DFT results

We ran r²SCAN on r²SCAN+rVV10 geometries on a C atom (in C3H6O; bonded to 3 H and C; one of 2 alike) of reacted acetone (turned into C4H9O (with CH3 from the slab, on Si)) on a-SiO₂ (4.1 Si-CH₃/nm²) (areal coverage of 0.69 per square nanometer) (remark: one small patch, and a learned potential made the glass; other products may be lower) and found that its Bader effective charge of carbon in the ground state is 0.03 e, its Bader charge of C with the core hole (hole charge included) is -1.10 e, its extra electrons in the adsorbate's Bader volumes with the core hole relative to the ground state (overestimate of charge transfer) is 0.21 and its highest minus lowest initial-state C 1s core-level shift (CLS) among like atoms is 0.18 eV.
When a C atom (in C6H19N2Si, which has no bond to the surface; bonded to 3 H and Si; C-Si 1.84 Å) of reacted SiMe2(NMe2)2 (turned into C6H19N2Si (with H from the slab, with no bond to the surface)) on (0001) surface of ruthenium with every fcc hollow occupied by one hydrogen atom (areal coverage of 0.99 per square nanometer) is calculated with r²SCAN on r²SCAN+rVV10 geometries (remark: other products may be lower), the Bader effective charge of carbon in the ground state is -0.78 e.
We ran r²SCAN on r²SCAN+rVV10 geometries on a C atom (in C4H4S; bonded to H and 2 C, and to Mo of the surface; C-C 1.43 to 1.44 Å, C-surface Mo 2.25 Å) of reacted thiophene (rearranged) on Mo(110) (clean surface) (areal coverage of 0.89 per square nanometer) (remark: other products may be lower) and found that its Bader effective charge of carbon in the ground state is -0.15 e, its Bader charge of C with the core hole (hole charge included) is -1.25 e and its extra electrons in the adsorbate's Bader volumes with the core hole relative to the ground state (overestimate of charge transfer) is 0.83.